Calculated properties

Compound, System, Method, Remark, Result
ZrO2 in the tetragonal P42/nmc phase with 9.38% lanthanum and 9.38% vanadium substitution on the cation sublattice, "cell and ions relaxed to zero stress, single Zr26La3V3O64 SQS cell", r2SCAN+rVV10, "the tetragonal cell is distorted, and is tetragonal only on average", effective coordination number of La 7.7; average length of bonds to La 2.425 Å; effective coordination number of Zr 6.4; average length of bonds to Zr 2.142 Å; effective coordination number of V 4.0; average length of bonds to V 1.750 Å
polar orthorhombic HfO2 (space group Pca2_1) with 3.12% of the cations replaced by La and 3.12% by P, "cell and ions relaxed to zero stress, single Hf30LaPO64 SQS cell", r2SCAN+rVV10, -, effective coordination number of La 6.8; average length of bonds to La 2.376 Å; effective coordination number of Hf 6.6; average length of bonds to Hf 2.126 Å; effective coordination number of P 4.0; average length of bonds to P 1.569 Å